Computed values

Compound; System; Method; Remark; Result
(2×1)-reconstructed Si0.5Ge0.5(100) with each dimer atom capped by one H; "reaction SiH3Me → SiH2Me* + H* (opening one of the surface's Si-Ge bonds; SiH3Me = methylsilane), lateral cell area: 1.22 nm²"; r²SCAN+rVV10; one random arrangement of the alloy; "dTS(Si–Ge) of the bond formed in the reaction 3.57 Å; dTS(H–Si) of the bond formed in the reaction 1.69 Å; dTS(Si–H) of the bond cleaved in the reaction 1.56 Å; dTS(Ge–Si) of the bond cleaved in the reaction 3.48 Å; lower bound on the imaginary frequency along the reaction coordinate at the transition state 110 1/cm; ΔE_ZPE of the transition state with respect to the isolated reactants -0.02 eV"
2×1-reconstructed clean Ge(001); reaction SiHCl3(g) → SiCl3* + H* (dissociative adsorption) at the two atoms of one dimer (bare Ge and bare Ge), 2.56 nm² slab cell; r²SCAN+rVV10; -; "transition-state interatomic distance of the Si–Ge bond made in the reaction 2.81 Å; transition-state interatomic distance of the H–Ge bond made in the reaction 1.88 Å; TS bond length of the Si–H bond that is cleaved 1.58 Å; lower-bound estimate of the transition structure's imaginary frequency 94 1/cm"